According to HSE06, Sb at a substitutional site paired with Se at a substitutional site in silicon-I (charge 0, spin 1/2, about C3v symmetry, nucleus: Se with 3 Si at 2.42 Å, part of the defect, 2.42 Å from the atom with the most spin) (remark: probably depends on the cell's size; the isotropic part lacks core polarization; in a test radical the isotropic part was over 25% off the all-electron value) has a ⁷⁷Se A-tensor principal component of least magnitude of 789 MHz, a principal ⁷⁷Se hyperfine coupling constant (second largest in magnitude) of 789 MHz and a largest-magnitude principal Se-77 HFCC of 846 MHz. According to HSE06, Se at the O position in monoclinic hafnium dioxide (charge -1, spin 1/2, on the O site with 3 Hf at a mean 2.08 Å, about C1 symmetry, nucleus: Se with 4 Hf at 2.45 to 2.96 Å and 3 O at 2.66 to 2.78 Å, part of the defect, 2.47 Å from the atom with the most spin) (remark: the isotropic part lacks core polarization; in a test radical the isotropic part was over 25% off the all-electron value) has a ⁷⁷Se A-tensor principal component of least magnitude of -19.7 MHz, a principal ⁷⁷Se hyperfine coupling constant (second largest in magnitude) of -21.1 MHz and a largest-magnitude principal Se-77 HFCC of -25.6 MHz.